Calculated properties

Calculations on an extra W atom in fluorosilicate glass (SiOF) with 7% F (mean over cells' lowest sites) with DD-PBE0 on r2SCAN geometries (remark: not checked against measurements; the glass is a bond-switching model) yield a (3+/2+) charge transition level above the VBM of 3.00 eV, a (2+/1+) charge transition level above the VBM of 5.52 eV and a (1+/0) charge transition level above the VBM of 6.33 eV.
Calculations on a self-supporting film (orientation (001), thickness 1.43 nm) of Ru2Al3 intermetallic (I4/mmm, No. 139) (10 atomic planes, Al termination top and bottom, bulk-truncated d12(Al–Ru) = 1.26 Å, 300 K, I ∥ [110]) with DFT-r2SCAN (remark: not checked against measurements) yield a Sharvin conductance per unit width of 8.99 G₀/nm, a conductance per unit cross-section in the ballistic limit of 0.488 ×10¹⁵ S/m², a per-area ballistic conductance ratio (G/A)/(G/A)_bulk of 0.950 and a σ/σ_bulk (same constant τ) of 1.10.
Calculations on the reaction B(C2H5)3(g) → B(C2H5)2* + C2H5* (dissociative adsorption; B(C2H5)2 goes to the In adatom and C2H5 to the In rest atom) at an adatom and the nearest rest atom (bare In and bare In) on clean InN(0001) 2x2, In adatom model (1.30 nm² supercell) with rev-vdW-DF2//r2SCAN+rVV10 (remark: r2SCAN+rVV10 missed its lab check on barriers; its electronic state is in doubt; the path was followed in a higher electronic state; the surface has already gained unpaired spins) yield an activation energy from the adsorbed state of 1.15 eV and an overall activation energy, largest rise from any state to a later one of 1.15 eV.
With r2SCAN on HSE06 geometries, we obtain for the Ga_Si-Ni_i associate in silicon (Si) (charge 0, spin 1/2, about Cs symmetry, nucleus: Ni with 5 Si at 2.31 to 2.36 Å and 1 Ga at 2.37 Å, part of the defect and with the most spin) (remark: not checked against measurements) a NQCC of ⁶¹Ni of -5.40 MHz.
Calculations on Si_Hf in a stack of (001)-oriented m-HfO2 between (001)-oriented TaC electrodes (3.2 Å from the electrode's outer plane at interface 1, in the monoclinic HfO2, at a site bonded to 1 C + 5 O, 7.5×10¹³ per cm²) with DFT-r2SCAN (remark: one site in one model; the defect moves or rebonds away from this site; includes another atom's leaving its site) yield a defect-induced gain in Bader electrons of the electrode of -0.68, a d(Si–O), shortest bond of the Si atom of 1.660 angstrom and a QTAIM atomic charge of Si of 2.02 e.
Calculations on oxygen vacancy in amorphous mixed Sn–Zn oxide, metal ratio Sn:Zn = 1:2 (averaged over sites) with HSE06 (relaxed in HSE06) + transition-state theory with r2SCAN prefactors (remark: a learned potential made the glass; not checked against measurements) yield a base-10 logarithm of the transition-state-theory rate (per second) for the lowest-barrier vacancy hop, q = +2, 100 °C of 6.0, a base-10 logarithm of the transition-state-theory rate (per second) for the lowest-barrier vacancy hop, q = +2, 250 °C of 8.0 and a base-10 logarithm of the transition-state-theory rate (per second) for the lowest-barrier vacancy hop, q = +2, 400 °C of 9.1.
With DFT-PBEsol, we obtain for Pca2_1 Hf0.5Zr0.5O2:La with 6.25% La on the cation sublattice and 1.56% compensating plus 1.56% uncompensated V_O on the O sublattice (σ = 0, one Hf15Zr15La2O62 SQS supercell, coherent polarization reversal with polar/spacer layer exchange) (remark: the same calculation in r2SCAN+rVV10 missed its lab check; real films switch at far lower fields) an ideal coercive field from the steepest point of the switching energy profile, forward of 8.5 MV/cm and an Ec,int from the path's maximum slope, backward direction of 6.0 MV/cm.
Calculations on the Be_Si-O_i associate in 4H-silicon carbide (4H polytype, charge 0, Cs symmetry, local vibrational mode: the highest of 2, shared by the defect's Be and O) with DFT-r2SCAN yield an ω_harm of 1100 1/cm, a harmonic wavenumber for a supercell of 96 lattice sites with single-k-point sampling of 1102 1/cm, a ¹⁸O-labelled mode wavenumber in the harmonic approximation (label replacing the ¹⁶O of the defect) of 1081 1/cm and a harmonic wavenumber for ¹²C → ¹³C isotopic substitution at a site 1.71 Å from the Be atom of the defect of 1099 1/cm.
With CCSD(T)//ωB97X-D3(BJ), we obtain for the gas-phase electron-impact dissociative ionization WCl5(OH) + e⁻ → OH⁺ + WCl5 + 2e⁻ (remark: not checked against measurements; some of this molecule's thresholds have a large triples correction) a thermochemical threshold at 0 K of 15.81 eV.
Calculations on the aqueous cleavage of the Si-O bond of Si(OH)3-OC(O)CH3 (a cluster model of deposited SiO2) by F⁻ (associative attack at 1 molar etchant, with 3 more water molecules included explicitly) with LC-ωPBE-D3(BJ)/SMD//B3LYP-D4 (remark: this method missed its lab check) yield a ΔG of the reactant complex vs. separated reactants (25 °C) of 11.0 kJ mol⁻¹, a G(TS1) − G(separated reactants) for Si–F formation at 25 °C of 35.7 kJ mol⁻¹, a Gibbs free energy change for forming the intermediate adduct from the separated reactants at 25 °C of -0.2 kJ mol⁻¹, a ΔG of TS2 vs. separated reactants (Si–O cleavage, 25 °C) of 6.2 kJ mol⁻¹ and a G(product complex) − G(separated reactants) at 25 °C of -14.5 kJ mol⁻¹.
With DFT-r2SCAN, we obtain for purple plague (AuAl2) (Fm-3m, No. 225) (remark: not checked against measurements) a bulk ballistic conductance per unit area along [100] at 300 K of 0.734 ×10¹⁵ S/m².
Calculations on dissociation of adsorbed HCl into Cl and H on the mixed Al/Co-terminated (110) surface of CoAl at a precoverage of 7.7 Cl per nm² (supercell area of 0.91 nm²) with harmonic transition-state theory on RPBE//rev-vdW-DF2 (remark: the saddle is mainly another motion than the bond's breaking) yield a log10 of the reverse reaction rate per site in s⁻¹ at unit coverages and 300 °C of 2.8.
With HSE06 on r2SCAN geometries, we obtain for cadmium sulfide (CdS) (F-43m, No. 216) (stretched along [100], otherwise unconstrained) (remark: the same calculation in r2SCAN missed its lab check; a rough estimate, from a coarse k-mesh; in r2SCAN an instability sets in before the peak) an ideal tensile strength (ITS) estimate at the critical strain from r2SCAN of 29.8 GPa.
Calculations on the gas-phase ion-pair formation e⁻ + PdMe2(PMe3) → PdMe(PMe3)⁺ + CH3⁻ + e⁻ with PBE0-D3(BJ)//ωB97X-D3(BJ) (remark: not checked against measurements) yield a thermochemical threshold at 0 K of 7.78 eV.
Calculations on Sc on Ge's site in α-quartz GeO2 (P3121) with DFT-HSE06 yield a d_min(Sc–O), q = +3 of 1.85 angstrom, a Δr(Sc) from the lattice site, q = +3 of 1.55 angstrom, a d_min(Sc–O), q = +1 of 1.86 angstrom, a Δr(Sc) from the lattice site, q = +1 of 1.40 angstrom, a d_min(Sc–O), q = -1 of 1.94 angstrom and a Δr(Sc) from the lattice site, q = -1 of 0.16 angstrom.
With HSE06 on r2SCAN geometries, we obtain for an O atom (bonded to 3 Ga; 3.72 Å from the defect) at an O vacancy (charge 0; the missing O was bonded to 3 Ga; nearest metals Ga at 1.4 Å, Ga at 1.5 Å, Ga at 2.3 Å, Ga at 3.3 Å and Ga at 3.3 Å) in amorphous Ga2O3 (remark: such values missed their lab check; a learned potential made the glass) an electric quadrupole coupling constant C_Q of the O-17 nucleus of 7.02 MHz.
Calculations on the S_O-Ti_Hf associate in m-hafnium oxide (charge -2, spin 1, on the O site with 3 Hf at a mean 2.08 Å, about C1 symmetry, nucleus: O with 2 Hf at 1.99 to 2.03 Å and 1 Ti at 2.19 Å, 2.19 Å from the atom with the most spin) with DFT-HSE06 yield a smallest-magnitude principal value of the ¹⁷O hyperfine tensor of 0.99 MHz, a ¹⁷O HFC principal value Aii (second largest in magnitude) of 2.29 MHz, a principal component of A(¹⁷O) with the largest absolute value of 2.96 MHz and a core-polarisation term of the isotropic ¹⁷O HFCC of 0.00 MHz.
With B2GP-PLYP-D3(BJ)//ωB97X-D3(BJ), we obtain for the gas-phase dissociative electron attachment e⁻ + CrCp(CO)2(NO) → CrCp(CO)(NO)⁻ + CO (remark: not checked against measurements; the double hybrid and the other functionals disagree) a thermochemical threshold at 0 K of 3.05 eV.
With HSE06 ΔSCF, we obtain for an O atom (bonded to 1 Zn at 1.90 Å, 1 Mg at 1.96 Å and 1 In at 2.07 Å; bonded to the added Mg; 2.1 Å into the amorphous InGaZnO4 from the interface) at Mg on Ga's site with added H (charge 0; 3.3 Å into the amorphous InGaZnO4 from the interface) in a stack of amorphous SiO2 on an amorphous InGaZnO4 substrate (structural model 2) (remark: atoms' shifts narrowly missed their lab check; one small model of the interface) an O 1s XPS peak shift toward higher binding energy from the average position inside the amorphous InGaZnO4 before the defect is introduced of -0.57 eV.
With PBEsol on HSE06 geometries, we obtain for a C dangling bond (backed by three Si) with added F (charge 0; 0.4 Å into the 4H-SiC from the interface at the C face (000-1) of 4H-SiC; nearest its centre are C at 0.7 Å, F at 0.7 Å and Si at 2.1 Å) in a stack of Al2O3/4H-SiC(0001) (remark: atoms' shifts narrowly missed their lab check; one small model of the interface; includes a wider rearrangement of the stack) a change in initial-state O 1s binding energy caused by the defect at one atom 2.9 Å from its centre of 0.24 eV, a change in initial-state C 1s binding energy caused by the defect at one atom 2.9 Å from its centre of 0.14 eV, a change in initial-state C 1s binding energy caused by the defect at one atom 3.0 Å from its centre of 0.12 eV, a change in initial-state O 1s binding energy caused by the defect at one atom 3.0 Å from its centre of 0.09 eV, a change in initial-state O 1s binding energy caused by the defect at one atom 3.1 Å from its centre of 0.19 eV and a change in initial-state Al 2p binding energy caused by the defect at one atom 3.1 Å from its centre of -0.04 eV.
With r2SCAN+rVV10, we obtain for the reaction Na-O + HF → Na-F + H-O of one molecule with one Na-O bond in a-Na2Si2O5 (at one 2.24 Å bond picked as typical, with the attacked Na bonded to 5 O, and the leaving O to 1 Si and 4 Na at angles of 96°, 99°, 101° and 170° to the bond, in the product) (remark: a learned potential made the glass; other bonds change too; the molecule falls apart with no barrier; the attacked bond doesn't fully break) an interatomic distance from the attacked Na center to the leaving-group O of 2.55 angstrom, a Na···F separation of the attacked centre and the guest molecule's F of 2.32 angstrom, a F(molecule)–H(transferred) distance of 1.35 angstrom and a distance d(O–H) between the leaving and transferred atoms of 1.04 angstrom.
Calculations on a Zn atom (bonded to 4 O; 3.46 Å from the defect) at an O vacancy (charge +2; the missing O was bonded to 2 Ga and 2 Zn; nearest metals Zn at 2.1 Å, Ga at 2.5 Å, Ga at 2.6 Å, Ga at 2.6 Å and Zn at 2.7 Å) in amorphous GaZnO_x (Ga/Zn = 1/2) with LAK on r2SCAN geometries (remark: such values missed their lab check; a learned potential made the glass) yield a ⁶⁷Zn NQCC (C_Q) of 33.0 MHz.
With HISS, we obtain for amorphous indium gallium zinc oxide (In:Ga:Zn = 2:1:2 in atomic ratio) with interstitial chlorine (mean over sites, EF = E_CBM, vs. ½Cl2) (remark: a learned potential made the glass; not checked against measurements) an E_f (q = -1) of -1.31 eV.
With DFT-r2SCAN, we obtain for the recoil ejection of Mo from the surface of bare Mo(211) (kick along the outward normal to the Mo atom, which has 12 Mo-Mo bonds to the surface and lies 1.05 Å below the highest atom, 0.97 nm² cell at 0 K) a pre-kick average length of its Mo-Mo surface bonds of 2.87 angstrom, a pre-recoil Bader charge QB of the Mo that receives the kick of 0.05 e and an average Bader charge on the bonded Mo neighbours prior to recoil of -0.01 e.